Calculated properties

[r2SCAN meta-GGA] L12 ZrRh3 (Pm-3m), +3.6% biaxial strain in the (111) plane (remark: without LO-TO splitting): top optical phonon = 204 cm⁻¹
[MACE-MPA-0 (machine-learned potential)] CaTlO6Cl (P312) (remark: without LO-TO splitting): top optical phonon = 618 cm⁻¹
[DFT-LDA] MgO2 (Pa-3) (remark: without LO-TO splitting): top optical phonon = 930 cm⁻¹
[r2SCAN meta-GGA] KAgCdSeS (P-1) (remark: without LO-TO splitting): top optical phonon = 337 cm⁻¹
[HSE06 hybrid DFT] MoNb6Pd (I4/mmm) (remark: without LO-TO splitting): top optical phonon = 250 cm⁻¹
[HSE06 hybrid DFT] A15 V3Pb (Pm-3n) (remark: without LO-TO splitting): top optical phonon = 257 cm⁻¹
[DFT-LDA] β-molybdenum digermanide (I4/mmm) (remark: without LO-TO splitting): top optical phonon = 267 cm⁻¹
[PET-OMAD-S (machine-learned potential)] AlB2P3 (P3m1), at 4 GPa (remark: without LO-TO splitting): top optical phonon = 762 cm⁻¹
[r2SCAN meta-GGA] Sc4HfZrCo6 (I4/mmm) (remark: without LO-TO splitting): top optical phonon = 292 cm⁻¹
[r2SCAN meta-GGA] Ti3Pd5 (P4/mmm), +3% biaxial strain in the (001) plane, other dimensions held (remark: without LO-TO splitting): top optical phonon = 240 cm⁻¹
[r2SCAN meta-GGA] Al3PSb2 (P3m1), -1.6% uniaxial strain along [0001] (remark: without LO-TO splitting): top optical phonon = 446 cm⁻¹
[GGA-PBEsol] NbNi5 (P-62m) (remark: without LO-TO splitting): top optical phonon = 298 cm⁻¹